- Hg₀.₅Zn₀.₅S₀.₁₂₅Se₀.₈₇₅/Hg₀.₁₂₅Zn₀.₈₁₂₅Cd₀.₀₆₂₅S heterojunction, pseudomorphic on MgS(110): HSE06 + SOC CBM of Hg₀.₁₂₅Zn₀.₈₁₂₅Cd₀.₀₆₂₅S relative to Hg₀.₅Zn₀.₅S₀.₁₂₅Se₀.₈₇₅ 0.604 eV, VBM of Hg₀.₅Zn₀.₅S₀.₁₂₅Se₀.₈₇₅ relative to Hg₀.₁₂₅Zn₀.₈₁₂₅Cd₀.₀₆₂₅S 0.811 eV, calculated band gap Eg of Hg₀.₅Zn₀.₅S₀.₁₂₅Se₀.₈₇₅ 0.893 eV, calculated band gap Eg of Hg₀.₁₂₅Zn₀.₈₁₂₅Cd₀.₀₆₂₅S 2.308 eV